DFT (LDA) predicts that L12 SnPd3 ((111) in-plane biaxial strain of -1.5%) (remark: without LO-TO splitting) has a highest-frequency Γ mode without LO–TO splitting of 232 1/cm.

PET-OMAD-S (machine-learned potential) gives orthorhombic Al2In2NSb3 (Amm2, #38) (remark: without LO-TO splitting) a highest-frequency Γ mode without LO–TO splitting of 852 1/cm.

MACE-MPA-0 (machine-learned potential) predicts that cubic GaAu2Mn (Fm-3m, #225) (-1.2% axial strain in the [110] direction) (remark: without LO-TO splitting) has a highest-frequency Γ mode without LO–TO splitting of 154 1/cm.

SevenNet-l3i5+D3(BJ) (machine-learned potential) predicts that monoclinic BaGeAs2O8 (C2/m, #12) ((001) in-plane biaxial strain of +1%) (remark: without LO-TO splitting) has a highest-frequency Γ mode without LO–TO splitting of 878 1/cm.

DFT-r2SCAN predicts that Zn2Ga3AlO8 (R-3m) (+1.5% biaxial strain in the (0001) plane) (remark: without LO-TO splitting) has a highest-frequency Γ mode without LO–TO splitting of 705 1/cm.

PET-OMAD-S (machine-learned potential) predicts that orthorhombic Ti5Te (Cmmm, #65) (under 12 GPa) (remark: without LO-TO splitting) has a highest-frequency Γ mode without LO–TO splitting of 303 1/cm.

DFT-r2SCAN predicts that hexagonal GdCsS2 (P6_3/mmc, #194) (remark: without LO-TO splitting) has a highest-frequency Γ mode without LO–TO splitting of 279 1/cm.

DFT-r2SCAN gives tetragonal Cr5Ta3 (P4/mmm, #123) (remark: without LO-TO splitting) a highest-frequency Γ mode without LO–TO splitting of 351 1/cm.

DFT-r2SCAN gives monoclinic Al3InN3As (Pm, #6) (remark: without LO-TO splitting) a highest-frequency Γ mode without LO–TO splitting of 724 1/cm.

MACE-MPA-0 (machine-learned potential) gives YNiZnSi2 (I-4m2) (remark: without LO-TO splitting) a highest-frequency Γ mode without LO–TO splitting of 435 1/cm.

DFT-HSE06 gives monoclinic LaSeO3F (P2_1/m, #11) (remark: without LO-TO splitting) a highest-frequency Γ mode without LO–TO splitting of 875 1/cm.

PET-OMat-S (machine-learned potential) predicts that Al4B2N4AsP (Cm) (remark: without LO-TO splitting) has a highest-frequency Γ mode without LO–TO splitting of 775 1/cm.